Calculated properties

Calculations on Mg2CuGa4 in P4/mmm with DFT-r2SCAN yield a width of the hyperbolic energy window of 0.00 eV, a chroma of 6, a L* colour parameter of 91, a colour coordinate a* of 3, a b* color value (+ yellow, − blue) of 5 and a lowest of the three principal plasma energies of 5.85 eV. With DFT-r2SCAN, we obtain for Y7Cu2P3S5 in P3m1 a width of the hyperbolic energy window of 0.02 eV, a chroma of 7, a L* colour parameter of 60, a colour coordinate a* of 6, a b* color value (+ yellow, − blue) of 4 and a lowest of the three principal plasma energies of 1.91 eV. With r2SCAN+rVV10, we obtain for tetragonal magnesium hafnium sulfide MgHf3S6 in I4_1/amd, tetragonal a width of the hyperbolic energy window of 0.00 eV, a chroma of 16, a L* colour parameter of 44, a colour coordinate a* of -1, a b* color value (+ yellow, − blue) of -16 and a lowest of the three principal plasma energies of 2.37 eV. With DFT-r2SCAN, we obtain for hexagonal aluminum zirconium nitride AlZr8N7 in P6_3/mmc, hexagonal a width of the hyperbolic energy window of 0.00 eV, a chroma of 10, a L* colour parameter of 85, a colour coordinate a* of 2, a b* color value (+ yellow, − blue) of 10 and a lowest of the three principal plasma energies of 2.59 eV. Calculations on tetragonal magnesium gold gallium silicide Mg4AuGaSi in P4/mmm, tetragonal with DFT-r2SCAN yield a width of the hyperbolic energy window of 0.00 eV, a chroma of 3, a L* colour parameter of 81, a colour coordinate a* of -3, a b* color value (+ yellow, − blue) of 0.0 and a lowest of the three principal plasma energies of 3.54 eV. With DFT-r2SCAN, we obtain for cubic V-Mn compound VMn in Pm-3m, cubic a width of the hyperbolic energy window of 0.00 eV, a chroma of 3, a L* colour parameter of 74, a colour coordinate a* of 2, a b* color value (+ yellow, − blue) of -2 and a lowest of the three principal plasma energies of 4.74 eV. Calculations on 4H-barium ruthenium trioxide in P6_3/mmc, hexagonal with DFT-r2SCAN yield a width of the hyperbolic energy window of 0.27 eV, a chroma of 14, a L* colour parameter of 40, a colour coordinate a* of 7, a b* color value (+ yellow, − blue) of -12 and a lowest of the three principal plasma energies of 0.96 eV. With DFT-r2SCAN, we obtain for cubic copper silicide Cu10Si3 in P-43m, cubic a width of the hyperbolic energy window of 0.00 eV, a chroma of 5, a L* colour parameter of 86, a colour coordinate a* of 0.00, a b* color value (+ yellow, − blue) of 5 and a lowest of the three principal plasma energies of 3.36 eV.